Crystal  Symmetry  System  Functional  Surface energy [J/m^2]
orthorhombic Gd2 H3 O3 Y1  Imm2, no. 44  (0 1 0)-oriented surface  r2SCAN  1.01